DFT results

Helium hopping between interstitial positions in IrO2 [P42/mnm] (highest saddle point along the three-dimensional migration path, He adjacent to 4 O and 3 Ir) was studied in r2SCAN, where its shortest He-O interatomic distance equals 1.81 Å, its shortest He-Ir interatomic distance equals 2.00 Å, its shortest distance from He to any O site of the undistorted host lattice equals 1.73 Å and its jump length of He equals 3.19 Å.